DFT results

Compound  Case  Method  Remark  Core-level C 1s binding-energy shift (relative to C bonded to 3 C and Ir in gaseous Ir(EtCp)(cod)) [eV]  Initial-state part of the C 1s shift (relative to C bonded to 3 C and Ir in gaseous Ir(EtCp)(cod)) [eV]  Final-state (screening) part of the C 1s shift (relative to C bonded to 3 C and Ir in gaseous Ir(EtCp)(cod)) [eV]
α-cristobalite SiO2(101) with 4.9 single silanols per nm²  C atom (in a molecule with no bond to the surface; bonded to 3 C and Ir) of intact adsorbed (1,5-cyclooctadiene)(ethylcyclopentadienyl)iridium, coverage 0.61 per nm²  r2SCAN ΔSCF on r2SCAN+rVV10 geometries  not checked against measurements  0.21  0.73  -0.52